First-principles data

We ran r²SCAN on Ca3Au4Si2 (space group C2/m, no. 12) and found that its calculated E_gap is 0.0 eV.
When Y4Mg5Ni2 (space group P2/m, no. 10) is calculated with r²SCAN, the ε_1 at 633 nm is -6.9 and the optical dielectric constant (imaginary part, 633 nm) is 12.
We ran r²SCAN+rVV10 on C11H11ClN2O4 (space group P21) and found that its m_e* is 2.80 m_e.
When Ba4NpN5 (space group I4, no. 79) is calculated with r²SCAN shifted to the HSE06 gap, the static refractive index n(0) is 2.55, the ε_∞ is 6.50, the index of refraction n for 589 nm light is 2.82, the long-wavelength birefringence is 0.215, the birefringence Δn at 589 nm is 0.271 and the direct absorption onset at α = 1 μm⁻¹ is 2.29 eV.
We ran r²SCAN on wurtzite beryllium monosulfide (space group P63mc, no. 186) and found that its m_e* is 0.42 m_e.
We ran r²SCAN+rVV10 on Ba2PdAuSb2 (space group P-6m2, no. 187) and found that its bulk modulus B_0 is 56 GPa.
We ran r²SCAN on Y10CoAl3 (space group P63/mmc, no. 194) and found that its average Bader charge of Co is -2.92 e and its average Bader charge of Al is -1.96 e.
When Sc2Se3 (scandium sesquiselenide) (space group P-31c, no. 163) is calculated with r²SCAN, the in-plane (ab) electron effective mass is 1.0 m_e and the m_e* along c is 1.8 m_e.
We ran r²SCAN on Ni8ZnSn2 (space group Immm) and found that its volume is 13 Å^3/atom.
We ran r²SCAN+rVV10 on C2H6N8O5 (space group P-1, no. 2) and found that its ΔE_f is 0.0 eV/atom.
We ran r²SCAN+rVV10 on HgInBr (space group P4/nmm, no. 129) and found that its PDOS(E_F) of mercury 5d orbitals per eV per atom of Hg is 0.003, its PDOS(E_F) of indium 5s orbitals per eV per atom of In is 0.005, its PDOS(E_F) of indium 5p orbitals per eV per atom of In is 0.072 and its PDOS(E_F) of bromine 4p orbitals per eV per atom of Br is 0.017.
When ErCuSi (space group P63/mmc) is calculated with r²SCAN, the Er 5d PDOS per atom integrated over occupied states is 2.2, the occupied Er 5d band center relative to the Fermi level is -2.92 eV, the Cu 3d PDOS per atom integrated over occupied states is 9.7, the occupied Cu 3d band center relative to the Fermi level is -3.72 eV, the Si 3p PDOS per atom integrated over occupied states is 3.4 and the occupied Si 3p band center relative to the Fermi level is -2.78 eV.
When Cs3La2ErTe6 (space group C2/m, no. 12) is calculated with r²SCAN+rVV10 (remark: 4f levels left out), the ΔE_hull is 6 meV atom⁻¹, the crystallographic density D_x is 5.40 g/cm³ and the SOC-corrected formation energy is -1.701 eV/atom.
When spinel ZnIn2O4 (space group Fd-3m) is calculated with r²SCAN, the shear elastic modulus is 64.5 GPa, the E is 170 GPa, the negative ratio of transverse to axial strain is 0.32, the crystallographic density D_x is 6.71 g/cm³, the bulk modulus of elasticity is 157 GPa and the universal anisotropy index A^U is 0.21.
We ran r²SCAN on Pd8AgBi2 (space group C2/m, no. 12) and found that its imaginary part of the interband dielectric function at 0.5 eV is 109, its imaginary part of the interband dielectric function at 0.75 eV is 68, its imaginary part of the interband dielectric function at 1 eV is 46, its imaginary part of the interband dielectric function at 1.25 eV is 34, its imaginary part of the interband dielectric function at 1.5 eV is 27 and its imaginary part of the interband dielectric function at 2 eV is 20.
We ran r²SCAN+U on NaAc2MnO6 (space group P21/c, no. 14) and found that its magnetic polarization J is 0.18 T and its spin polarization at E_F is 100 %.
When CaAu2Zn2Ga (space group P-3m1, no. 164) is calculated with r²SCAN, the imaginary part of the interband dielectric function at 0.5 eV is 70, the imaginary part of the interband dielectric function at 0.75 eV is 41, the imaginary part of the interband dielectric function at 1 eV is 22, the imaginary part of the interband dielectric function at 1.25 eV is 20, the imaginary part of the interband dielectric function at 1.5 eV is 22 and the imaginary part of the interband dielectric function at 2 eV is 17.
When TaWC (space group P3m1, no. 156) is calculated with r²SCAN, the shortest W–C distance is 2.13 Å and the shortest Ta–C distance is 2.17 Å.
When Cu3NiO(PO4)2 (space group P21/c, no. 14) is calculated with r²SCAN+U, the average Bader charge of Cu is 1.27 e, the average Bader charge of Ni is 1.45 e, the average Bader charge of P is 3.87 e and the average Bader charge of O is -1.45 e.
When Na3Pm2AcSe6 (space group C2/m, no. 12) is calculated with HSE06 (remark: 4f levels left out), the calculated direct band gap is 3.05 eV, the calculated electronic band gap E_g with SOC included is 2.60 eV and the calculated minimum direct band gap with spin-orbit coupling is 3.00 eV.
When Mg2Pd4InSb (space group R-3m, no. 166) is calculated with r²SCAN, the optical reflectivity R at 450 nm is 38 %, the optical reflectivity R at 550 nm is 32 %, the optical reflectivity R at 633 nm is 61 % and the optical reflectivity R at 650 nm is 66 %.
When RbNiRhS3 (space group P21/m, no. 11) is calculated with r²SCAN, the Rb 4p PDOS per atom integrated over occupied states is 6.0, the Rb 4p-band center vs. VBM (occupied states) is -11.58 eV, the Ni 3d PDOS per atom integrated over occupied states is 8.6, the Ni 3d-band center vs. VBM (occupied states) is -2.55 eV, the Rh 4d PDOS per atom integrated over occupied states is 7.8 and the Rh 4d-band center vs. VBM (occupied states) is -3.04 eV.
We ran r²SCAN on Mn3Fe13 (space group Amm2, no. 38) and found that its ΔE_f is 0.1 eV/atom.
We ran r²SCAN+rVV10 on LiScPo2 (space group P-3m1, no. 164) and found that its volume is 28 Å^3/atom.
When HfVSi (space group Pnma) is calculated with r²SCAN, the ΔE_f is -0.8 eV/atom.
We ran r²SCAN on PdZnInGa (space group Cm, no. 8) and found that its imaginary part of the interband dielectric function at 0.5 eV is 17, its imaginary part of the interband dielectric function at 0.75 eV is 36, its imaginary part of the interband dielectric function at 1 eV is 36, its imaginary part of the interband dielectric function at 1.25 eV is 31, its imaginary part of the interband dielectric function at 1.5 eV is 36 and its imaginary part of the interband dielectric function at 2 eV is 26.
We ran r²SCAN+rVV10 on Ba3Ag2Bi4 (space group C2/m, no. 12) and found that its shortest Ag–Bi distance is 2.89 Å, its shortest Ba–Ag distance is 3.51 Å and its shortest Ba–Bi distance is 3.60 Å.
When Tl2BaCeSe4 (space group P2/m, no. 10) is calculated with r²SCAN+rVV10, the calculated E_gap is 0.2 eV.
When Na3Cu2SbO6 (space group C2/m, no. 12) is calculated with r²SCAN+U, the shortest Sb–O distance is 1.98 Å, the shortest Cu–O distance is 2.01 Å and the shortest Na–O distance is 2.32 Å.
When SrMnO3 (space group C2/c) is calculated with r²SCAN + SOC, the anisotropy constant K is 0.0078 MJ/m³ and the anisotropy energy E_ani is 0.0030 meV per magnetic atom.
When C16H10Cu3N7S3 (space group P1, no. 1) is calculated with r²SCAN+rVV10, the ratio of bulk to shear moduli (K/G) is 2.23, the compressional wave velocity is 3.55 km/s, the v_t is 1.88 km/s, the average acoustic velocity is 2.10 km/s, the Debye temperature is 273 K and the minimum phonon thermal conductivity is 0.78 W/mK.
We ran r²SCAN on Y4HfP5 (space group I4/mmm) and found that its ρλ figure of merit along the worst transport axis is 37.8 ×10⁻¹⁶ Ω m².